Computed values

Compound  Symmetry  Case  Theory  Remark  Result
clean Nb(110)  -  reaction Ti(NMe2)4 → Ti(NMe2)3* + NMe2* (dissociative adsorption), slab model with a 1.23 nm² lateral cell  r2SCAN+rVV10  not checked against measurements; its electronic state is in doubt  adsorption energy prior to reaction, negative for binding -3.04 eV
Si(CH3)4 + HI → SiI(CH3)3 + CH4 (gas-phase protonolysis)  -  -  PW6B95-D3(BJ)//ωB97X-D3(BJ)  -  ΔH_rxn at 298 K -102.4 kJ/mol
the gas-phase protolysis BBr3 + CH3C(O)OH → BBr2OC(CH3)(O) + HBr  -  -  PBE0-D3(BJ)//ωB97X-D3(BJ)  -  ΔH_rxn at 298 K -21.1 kJ/mol
the aqueous cleavage of the Ga-As bond of Ga(OH)2(H2O)-AsH2 (a cluster model of GaAs) by H3PO4  -  3 further explicit waters, etchant at 1 mol/L, a path on which the metal first binds the new group  LC-ωPBE-D3(BJ)/SMD//B3LYP-D4  this method missed its lab check; includes the metal's uptake of water; the metal may hold too few waters  Gibbs energy ΔG of the post-reactive complex relative to the reactants at infinite separation (25 °C) -15.4 kJ/mol
ordered Hf0.5Zr0.5O2  Pc, No. 7  H in an interstitial position next to substitutional Al on the Hf site, polar orthorhombic phase, Hf and Zr in alternate (001) planes, charge -1, spin 1/2, about C1 symmetry, nucleus: Zr with 7 O at 2.06 to 2.48 Å, with the most spin  DD-PBE0 on HSE06 geometries  hardly checked against measurements for such a metal; this charge is never the stable one; much of the isotropic part may be the PAW potential's error; the isotropic part is numerically unsure by about 3 MHz; the orbital term is left out, and may be large; the isotropic part lacks core polarization  isotropic hyperfine parameter a for zirconium-91 79.9 MHz
bare rutile SnO2(110)  -  ordered monolayer of the alcohol C4H10O (R-OH → RO* + H*, R = butyl, H* on a surface anion), 4.66 molecules per nm², 2 per cell  r2SCAN+rVV10 on rev-vdW-DF2 geometries  not checked against measurements; sensitive to the slab's thickness; protons moved, so the layer isn't quite the equation's product  reaction energy per molecule relative to the uncoated surface and gas-phase molecules (negative = favorable) -1.91 eV
amorphous indium-zinc oxide (1:2 In:Zn)  -  Zn atom (bonded to 5 O; to 4 O without the defect; 3.44 Å from the defect) at interstitial H (charge -1; as H on metal; nearest metals In at 1.8 Å, Zn at 1.9 Å, Zn at 2.1 Å, In at 2.9 Å and In at 2.9 Å)  HSE06 on r2SCAN geometries  such values missed their lab check; a learned potential made the glass; usually not the lowest form at this charge  electric quadrupole interaction constant C_Q(⁶⁷Zn) -18.7 MHz
scandium trialuminide  Pm-3m, No. 221  unsupported (110) film with a thickness of 1.3 nm, made, 9-atomic-layer slab, Al termination on both surfaces, ordered N overlayer adsorbed on the upper one at a coverage of 4.2 atoms/nm²  r2SCAN  not checked against measurements  energy of adsorption per nitrogen atom from 1/2 N2, negative when bound, neglecting zero-point vibrations -1.35 eV